First-principles data

compound	symmetry	case	theory	remark	⁶⁹Ga isotropic hyperfine coupling [MHz]	dipolar hyperfine coupling T(⁶⁹Ga) (A∥ = A_iso + 2T) [MHz]
gallium nitride (GaN)	-	nitrogen self-interstitial next to the nitrogen self-interstitial, charge +1, spin 1/2, about C1 symmetry, nucleus: Ga with 4 N at 1.93 to 1.94 Å, 2.72 Å from the atom with the most spin	r²SCAN on HSE06 geometries	the isotropic part lacks core polarization; in a test radical the isotropic part was over 25% off the all-electron value	62.5	3.97
β-gallium oxide	-	interstitial nitrogen, charge +2, spin 1/2, about C1 symmetry, nucleus: Ga with 6 O at 1.89 to 2.21 Å, 2.78 Å from the atom with the most spin	DD-PBE0 on HSE06 geometries	the isotropic part lacks core polarization	35.1	1.98
InGaZnO4	P2/m	P on O's site, Ga and Zn ordered in rows, charge +2, spin 1/2, on the O site with 2 Ga and 2 Zn at a mean 2.03 Å, about C1 symmetry, nucleus: Ga with 4 O at 1.85 to 2.18 Å and 1 P at 2.32 Å, 2.32 Å from the atom with the most spin	HSE06	this charge is never the stable one; the isotropic part lacks core polarization	19.4	8.54